compound & symmetry & case & theory & remark & result \\
\hline
tetragonal titanium trialuminide & I4/mmm & Cr substituting for Al, most stable of the symmetry-inequivalent sites, chemical-potential limits from the pure elements or the onset of spontaneous vacancies, other compounds neglected & optB86b-vdW on r²SCAN geometries & not checked against measurements & solution energy (Ti-rich, Cr from bulk Cr) 1.01 eV; solution energy (Al-rich, Cr from bulk Cr) 1.55 eV \\
α-quartz silica & - & complex of Al substituting for Si and interstitial K, charge +1, spin 1/2, about C1 symmetry, nucleus: K with 8 O at 2.42 to 3.09 Å, part of the defect, 3.24 Å from the atom with the most spin & PBEsol on HSE06 geometries & HSE06, which gave the structure, may spread the hole too far & quadrupole coupling eQVzz/h of ³⁹K -5.68 MHz; net spin on the atom (in its Voronoi cell) -0.001 electrons \\
amorphous HfO2 on monolayer WSe2 & - & W atom (bonded to 5 Se at 2.47 to 2.52 Å; 2.9 Å from the defect's centre; 3.0 Å into the monolayer WSe2 from the other interface) at a Se vacancy with added 2 F (charge -1; spin moment 1 μB; 1.3 Å into the monolayer WSe2 from the interface) in a stack & HSE06 ΔSCF on HSE06+D3(BJ) geometries & atoms' shifts narrowly missed their lab check; one small model of the interface; the mean of any spin-split line & core-level W 4f binding-energy shift (relative to the mean line inside the monolayer WSe2 without the defect) -0.42 eV \\
amorphous In-Ga-Zn-O (In:Ga:Zn = 1:4:1) & - & Ga atom (bonded to 4 O; 3.45 Å from the defect) at an O vacancy (charge +2; the missing O was bonded to 2 Ga and 1 Zn; nearest metals Ga at 2.3 Å, Zn at 2.4 Å, Ga at 2.6 Å, Ga at 3.5 Å and Ga at 3.6 Å) & LAK on r²SCAN geometries & such values missed their lab check; a learned potential made the glass & quadrupole coupling C_Q of ⁷¹Ga -20.0 MHz \\
a shorted capacitor of polar (Pca21) Hf0.5Zr0.5O2 (001) between CoAl(110) electrodes & - & 8 cation planes thick, ordered alloy, CsCl-type CoAl strained to fit the film, abrupt single-domain model, polarization counted from cubic fluorite, polarized from bottom to top, with one O vacancy in the outermost layer at the bottom interface, one per 79 Å², neutral cell & PBEsol with a finer k-mesh on r²SCAN+rVV10 geometries & not checked against measurements; the electrode is strained by up to 6.9% & vacancy formation energy (relative to O2 at 0 K, uncorrected) 3.87 eV \\
H-elimination step cyclo[CCCHCHCH]* → cyclo[CCCCHCH]* + H* on a Ti5Si3(0001) slab with Si/Ti termination & - & - & RPBE//rev-vdW-DF2 & not checked against measurements; the program warned about an electronic state & reaction energy (each species adsorbed separately) -0.78 eV \\
amorphous oxide of In and Zn in the atomic ratio 1:5 & - & O atom (bonded to 1 In and 3 Zn; 3.59 Å from the defect) at an O vacancy holding two H (charge +2; as one H on metal and a hydroxyl; the missing O was bonded to 4 Zn; nearest metals Zn at 1.9 Å, Zn at 2.0 Å, Zn at 2.2 Å, Zn at 2.4 Å and Zn at 2.7 Å) & HSE06 on r²SCAN geometries & such values missed their lab check; a learned potential made the glass & quadrupole coupling C_Q of ¹⁷O 5.22 MHz \\
a shorted capacitor of polar (Pca21) Hf0.5Zr0.5O2 (111) between Ir(111) electrodes & - & 6 cation planes thick, ordered alloy, fcc Ir strained to fit the film, abrupt single-domain model, polarization counted from cubic fluorite, with 1/2 O removed and 1/2 F added for each outermost cation at its top interface, polarized away from the top interface & r²SCAN+rVV10 & not checked against measurements & out-of-plane electric field in the film (negative if it opposes the polarization) 2.9 MV/cm \\
isolated Ag adatom at the B-type step (triangular microfacet) on Re(0001) & - & - & transition-state theory on PBEsol with r²SCAN+rVV10's prefactor & the same calculation in r2SCAN+rVV10 missed its lab check on barriers & rate per path of descending the step by a hop (25 °C) 3.3e+06 s⁻¹; rate per path of descending the step by a hop (100 °C) 4.1e+07 s⁻¹; rate per path of descending the step by a hop (250 °C) 7.3e+08 s⁻¹; rate per path of descending the step by a hop (400 °C) 3.6e+09 s⁻¹ \\
perovskite BaTiO3 with 1 Bi for Ba and 1 Sc for Ti in 8 formula units & - & one quasi-random cell, stress-free, space group R3m, pseudocubic axes a ≤ b ≤ c & DFT-PBEsol & not checked against measurements; the cell is polar, so this may be a frozen ferroelectric's response; includes local shifts around the defects & ionic polarization from formal charges 29.0 μC/cm² \\
alpha-AlF3(11-20) & - & reaction Al* + 3 F* + 2 Ga(NMe2)3(g) → Al vacancy + AlF(NMe2)2(g) + 2 GaF(NMe2)2(g) at a top Al atom (originally bonded to 5 F), A = 1.39 nm² per surface cell & ωB97M-V//r²SCAN+rVV10 & r2SCAN+rVV10 missed its lab check on which materials etch & overall reaction energy per atom removed 4.61 eV \\
a-ZrSiO4 & - & reaction Si-O + H2 → Si-H + H-O of one molecule with one Si-O bond, TS, representative 1.65 Å bond, attacked Si with 4 O neighbours, leaving O with 1 Si + 2 Zr neighbours at 98° and 139° to the bond & r²SCAN+rVV10 & a learned potential made the glass; the attacked bond doesn't fully break & Bader charge of the attacked Si 3.18 e; Bader charge of the leaving O -1.38 e; Bader charge of the molecule's attacking H -0.53 e; Bader charge of the transferred H 0.44 e \\